{"compound": "Li3AlGa2O6", "space_group": "C2/m", "method": "AK13", "direction-averaged optical dielectric constant": 3.124, "mean long-wavelength refractive index": 1.768}
{"compound": "Co5NiS8", "space_group": "I-4m2", "system": "neutral Co monovacancy (VCo) (6-fold site), 28-atom cell, from the pure elements", "method": "r2SCAN meta-GGA", "energy of formation [eV]": 2.55}
{"compound": "NbMo3S4Se4", "space_group": "Pmm2", "method": "rVV10", "density of states N(E) averaged over approximately E_F ± 0.4 eV [states/eV per atom]": 0.359}
{"compound": "KLi2SbSe4", "space_group": "I-42m", "system": "substitutional Br on the Se site (BrSe), 1 in 16", "method": "r2SCAN meta-GGA", "cell parameter a [Å]": 7.066, "unit-cell edge length c [Å]": 8.935, "mean dopant–neighbour distance over the 3 closest atoms [Å]": 2.770, "lattice volume change on a per-atom basis [%]": 1.414}